β-Si3N4, As_Si, charge state -1 by r²SCAN -> Bader charge of N (mean over 3 atoms 1.7 Å from the defect's centre) -2.01 e, Bader charge of N (one atom 2.6 Å from the defect's centre) -2.21 e, Bader charge of Si (mean over 6 atoms 2.9 Å from the defect's centre) 3.08 e, Bader charge of N (one atom 2.9 Å from the defect's centre) -2.29 e, Bader charge of Si (one atom 3.6 Å from the defect's centre) 3.07 e, Bader charge of N (mean over 2 atoms 3.6 Å from the defect's centre) -2.31 e